Simulation summary

With DFT-PBEsol, we obtain for ordered Cd<sub>0.5</sub>Hg<sub>0.25</sub>Zn<sub>0.25</sub>S (Amm2) a mean distance from Hg to its 4 nearest neighbours of 2.521 Å.